Computed values

[r2SCAN0] cubic Cs2LiLaF6 (No. 225): calculated smallest direct band-gap energy E_g,dir = 10.79 eV, crystallographic density D_x = 4.88 g/cm³, ΔE vs. competing phases = 77 meV per atom